compound, space group, system, functional, bulk modulus [GPa], measured
ordered W0.75Mo1.25Ta, Imm2, -, EAM (force field), 249, -
gamma-CuI, -, under 1 GPa, GGA-PBEsol, 55, CuI (F-43m) at ambient pressure: bulk modulus = 35.5 GPa
Co2Al2GaSi, Imma, -, GGA-PBEsol, 140, -
LuY2N3, Imm2, -, GGA-PBEsol, 123, -
Y2SbO2, I4/mmm, -, MACE-MPA-0 (machine-learned potential), 89, -
Ti6N, Cmmm, -, HSE, 142, -
LaPd4Al3, R-3m, -, HISS, 113, -
NbPdGe, P-62m, -, GGA-PBEsol, 198, -
Ba3PtAu2As3, R32, -, HSE, 60, -
Sc2O2Te, P-3m1, -, GGA-PBEsol, 120, -
Ga2SbSe, R-3m, -, PET-OMat-S (machine-learned potential), 53, -
Rb2Pt3Te4, Fmmm, -, GGA-PBEsol, 19, -
AgCu3Al2, P3m1, -, EAM (force field), 109, -
Hf2TiAg, P4/mmm, -, PET-MAD-S 1.6 (machine-learned potential), 106, -
Li2ZnSi, F-43m, -, PET-OMat-S (machine-learned potential), 57, -
CdHg6Se7, R3m, -, GGA-PBEsol, 52, -